Computed values

compound  space group  method  result
La₂NiGa₇  P4mm, no. 99  r²SCAN  resistivity times mean free path along worst axis 68.1 ×10⁻¹⁶ Ω m²
BaCa₃Rh  P1, no. 1  r²SCAN  resistivity times mean free path along worst axis 57.9 ×10⁻¹⁶ Ω m²
Ti3Mn2Ru  P4/mmm  r²SCAN  resistivity times mean free path along worst axis 22.3 ×10⁻¹⁶ Ω m²; spin polarisation of current -39 %
Pd₅Sb₂Te₂  C2/m, no. 12  r²SCAN  resistivity times mean free path along worst axis 32.3 ×10⁻¹⁶ Ω m²